(0001) face of ruthenium with 25% of its hcp hollows filled by oxygen in a 2×2 superstructure, I atom (bonded to 3 Ru of the surface) of reacted SiH2I2 (split into HISi (on O and Ru), H (on Ru) and I (on Ru)), coverage 0.99 per nm²
functional: r2SCAN ΔSCF on r2SCAN+rVV10 geometries
remark: its lab check passed, but had no case like this; other products may be lower
I 3d5/2 XPS peak position on a Fermi-referenced binding-energy scale calibrated with one measured line: 619.67 eV

gaseous antimony triiodide (SbI3), I atom (bonded to Sb; one of 3 alike), isolated molecule
functional: RPBE ΔSCF on r2SCAN+rVV10 geometries
remark: its lab check passed, but lacked some of these elements
vacuum-referenced I 3d5/2 core-level binding energy calibrated against one experimental peak: 626.06 eV
I 3d5/2 core-level shift with respect to H-bound I in gaseous HI: -1.50 eV

gaseous zirconium tetraiodide (ZrI4), I atom (bonded to Zr; one of 4 alike), isolated molecule
functional: RPBE ΔSCF on r2SCAN+rVV10 geometries
remark: its lab check passed, but lacked some of these elements
vacuum-referenced I 3d5/2 core-level binding energy calibrated against one experimental peak: 626.14 eV
I 3d5/2 core-level shift with respect to H-bound I in gaseous HI: -1.42 eV

dried amorphous SiO2 substrate with exposed, strained silicon sites and 1.4 × 10¹⁴ free OH groups per cm², I atom (in HfI4; bonded to Hf, and to Si of the surface) of reacted HfI4 (inserted into a surface Si-O bond), coverage 0.69 per nm²
functional: HSE06 ΔSCF on r2SCAN+rVV10 geometries
remark: its lab check passed, but had no case like this; one small patch, and a learned potential made the glass; the surface is metastable, as it has a lower form; other products may be lower
BE(I 3d5/2) relative to E_vac of the surface prior to adsorption (single-line experimental calibration): 626.29 eV

gaseous germanium tetraiodide (GeI4), I atom (bonded to Ge; one of 4 alike), isolated molecule
functional: RPBE ΔSCF on r2SCAN+rVV10 geometries
vacuum-referenced I 3d5/2 core-level binding energy calibrated against one experimental peak: 626.33 eV
I 3d5/2 core-level shift with respect to H-bound I in gaseous HI: -1.23 eV

Ir(111) surface with a 1/4 ML (2×2) oxygen overlayer in fcc hollow sites, I atom (bonded to Hf, and to 2 Ir of the surface; one of 2 alike) of intact adsorbed HfI4, coverage 0.98 per nm²
functional: r2SCAN ΔSCF on r2SCAN+rVV10 geometries
remark: its lab check passed, but had no case like this; partly dissociated, with a bond stretched by over 18%; at best metastable, as a reacted form is lower; a bond of the surface opens
I 3d5/2 XPS peak position on a Fermi-referenced binding-energy scale calibrated with one measured line: 619.39 eV

clean (110)-oriented NiAl surface, I atom (bonded to 2 Ni and Al of the surface) of reacted HI (split into I (on Al and Ni) and H (on Ni)), coverage 1.08 per nm²
functional: PBEsol ΔSCF on r2SCAN+rVV10 geometries
remark: its lab check passed, but had no case like this; other products may be lower
I 3d5/2 XPS peak position on a Fermi-referenced binding-energy scale calibrated with one measured line: 619.90 eV

amorphous InGaZnO4 with a surface OH density of 6.9 nm⁻², I atom (bonded to Zn of the surface; accepting an H bond from O) of reacted SiH2I2 (split into SiH2 (on O), I (on Zn) and I (on In)), coverage 0.86 per nm²
functional: HSE06 ΔSCF on r2SCAN+rVV10 geometries
remark: its lab check passed, but had no case like this; one small patch, and a learned potential made the glass; the surface is metastable, as it has a lower form; other products may be lower
BE(I 3d5/2) relative to E_vac of the surface prior to adsorption (single-line experimental calibration): 623.89 eV

fluorinated (-111) surface of monoclinic HfO2 with 18.3 F atoms per nm², I atom (bonded to Hf of the surface) of reacted HfI4 (split into HfI3 (on F) and I (on Hf)), coverage 0.76 per nm²
functional: r2SCAN ΔSCF on r2SCAN+rVV10 geometries
remark: its lab check passed, but had no case like this; the surface is metastable, as it has a lower form; other products may be lower
BE(I 3d5/2) relative to E_vac of the surface prior to adsorption (single-line experimental calibration): 625.16 eV

surface-hydroxylated m-ZrO2(-111) (4.5 OH_br/nm²), I atom (no bond to the surface; accepting 3 H bonds from O) of reacted SiH2I2 (split into SiH2 (on O and Zr), I (on Zr) and I (with no bond to the surface)), coverage 0.75 per nm²
functional: HSE06 ΔSCF on r2SCAN+rVV10 geometries
remark: its lab check passed, but had no case like this; other products may be lower
BE(I 3d5/2) relative to E_vac of the surface prior to adsorption (single-line experimental calibration): 622.73 eV

bare Mo(110), I atom (bonded to 3 Mo of the surface) of reacted EtI (split into C2H5 (on Mo) and I (on Mo)), coverage 0.89 per nm²
functional: PBEsol ΔSCF on r2SCAN+rVV10 geometries
remark: its lab check passed, but had no case like this; other products may be lower
I 3d5/2 XPS peak position on a Fermi-referenced binding-energy scale calibrated with one measured line: 620.19 eV

a-Si3N4 with 4.3 NH2/nm² and 4.3 NH/nm², I atom (in a molecule with no bond to the surface; accepting an H bond from N) of intact adsorbed SiH2I2, coverage 0.86 per nm²
functional: r2SCAN ΔSCF on r2SCAN+rVV10 geometries
remark: its lab check passed, but had no case like this; one small patch, and a learned potential made the glass; the surface is metastable, as it has a lower form; partly dissociated, with a bond stretched by over 18%
BE(I 3d5/2) relative to E_vac of the surface prior to adsorption (single-line experimental calibration): 622.15 eV

bare Si(100), with buckled dimers (p(2×2)), I atom (bonded to Si of the surface; one of 2 alike) of reacted SiI4 (split into I2Si (on Si) and 2 × I (on Si)), coverage 0.85 per nm²
functional: HSE06 ΔSCF on r2SCAN+rVV10 geometries
remark: its lab check passed, but had no case like this; other products may be lower
BE(I 3d5/2) relative to E_vac of the surface prior to adsorption (single-line experimental calibration): 624.44 eV

bare Cu(111) surface, I atom (bonded to Hf, and to 3 Cu of the surface; one of 2 alike) of intact adsorbed HfI4, coverage 1.14 per nm²
functional: RPBE ΔSCF on r2SCAN+rVV10 geometries
remark: its lab check passed, but had no case like this
I 3d5/2 XPS peak position on a Fermi-referenced binding-energy scale calibrated with one measured line: 619.90 eV

bare α-Al2O3(0001), I atom (in I3Si; bonded to Si) of reacted SiI4 (split into I3Si (on Al and O) and I (on Al)), coverage 0.73 per nm²
functional: PBEsol ΔSCF on r2SCAN+rVV10 geometries
remark: its lab check passed, but had no case like this; other products may be lower
BE(I 3d5/2) relative to E_vac of the surface prior to adsorption (single-line experimental calibration): 625.75 eV

clean (110)-oriented RuAl surface, I atom (bonded to Hf, and to Al and 2 Ru of the surface; one of 2 alike) of intact adsorbed HfI4, coverage 1.00 per nm²
functional: r2SCAN ΔSCF on r2SCAN+rVV10 geometries
remark: its lab check passed, but had no case like this; partly dissociated, with a bond stretched by over 18%
I 3d5/2 XPS peak position on a Fermi-referenced binding-energy scale calibrated with one measured line: 619.87 eV

4H-SiC(0001) surface functionalized with one OH at each top-layer Si site, I atom (bonded to Hf; one of 4 alike) of intact adsorbed HfI4, coverage 1.02 per nm²
functional: r2SCAN ΔSCF on r2SCAN+rVV10 geometries
remark: its lab check passed, but had no case like this; an idealized termination
BE(I 3d5/2) relative to E_vac of the surface prior to adsorption (single-line experimental calibration): 623.18 eV

clean (100)-oriented TiN surface, I atom (bonded to Ti of the surface; one of 2 alike) of intact adsorbed SiH2I2, coverage 0.86 per nm²
functional: PBEsol ΔSCF on r2SCAN+rVV10 geometries
remark: its lab check passed, but had no case like this; partly dissociated, with a bond stretched by over 18%
I 3d5/2 XPS peak position on a Fermi-referenced binding-energy scale calibrated with one measured line: 619.38 eV

bare Co(0001) surface, I atom (bonded to 3 Co of the surface) of reacted EtI (split into C2H5 (on Co) and I (on Co)), coverage 1.19 per nm²
functional: r2SCAN ΔSCF on r2SCAN+rVV10 geometries
remark: its lab check passed, but had no case like this; other products may be lower
I 3d5/2 XPS peak position on a Fermi-referenced binding-energy scale calibrated with one measured line: 619.66 eV

gaseous diiodosilane (SiH2I2), I atom (bonded to Si; one of 2 alike), isolated molecule
functional: HSE06 ΔSCF on r2SCAN+rVV10 geometries
vacuum-referenced I 3d5/2 core-level binding energy calibrated against one experimental peak: 626.64 eV
I 3d5/2 core-level shift with respect to H-bound I in gaseous HI: -0.92 eV

gaseous indium triiodide (InI3), I atom (bonded to In; one of 3 alike), isolated molecule
functional: HSE06 ΔSCF on r2SCAN+rVV10 geometries
remark: its lab check passed, but lacked some of these elements
vacuum-referenced I 3d5/2 core-level binding energy calibrated against one experimental peak: 626.35 eV
I 3d5/2 core-level shift with respect to H-bound I in gaseous HI: -1.21 eV

bare W(110) surface, I atom (bonded to 3 W of the surface) of reacted EtI (split into C2H5 (on W) and I (on W)), coverage 0.88 per nm²
functional: PBEsol ΔSCF on r2SCAN+rVV10 geometries
remark: its lab check passed, but had no case like this; other products may be lower
I 3d5/2 XPS peak position on a Fermi-referenced binding-energy scale calibrated with one measured line: 620.26 eV

clean c-TaN(100) with a distorted structure, I atom (bonded to Ta of the surface) of reacted SiH2I2 (split into H2ISi (on Ta) and I (on Ta)), coverage 0.65 per nm²
functional: RPBE ΔSCF on r2SCAN+rVV10 geometries
remark: its lab check passed, but had no case like this; the thin slab distorts; the surface is metastable, as it has a lower form; the slab is probably too thin, so it may be 0.4 eV off; other products may be lower
I 3d5/2 XPS peak position on a Fermi-referenced binding-energy scale calibrated with one measured line: 619.57 eV

gaseous gallium triiodide (GaI3), I atom (bonded to Ga; one of 3 alike), isolated molecule
functional: RPBE ΔSCF on r2SCAN+rVV10 geometries
remark: its lab check passed, but lacked some of these elements
vacuum-referenced I 3d5/2 core-level binding energy calibrated against one experimental peak: 626.42 eV
I 3d5/2 core-level shift with respect to H-bound I in gaseous HI: -1.14 eV